Computed values

1. interstitial F segregated to the RuAl(110)/TiN(111) interface with Ti termination of the TiN, area per solute 1.64 nm², supercell with 13:21 surface cells, rotation angle 11.3°, in-plane strains in TiN of 1.7% and -1.2%: r²SCAN (remark: not checked against measurements; an idealized interface, with no sites tried inside the TiN; the conductor would break within itself first) bulk-to-free-surface segregation energy of an interstitial solute, bulk RuAl to RuAl fracture surface (negative ⇒ segregation favoured) -4.48 eV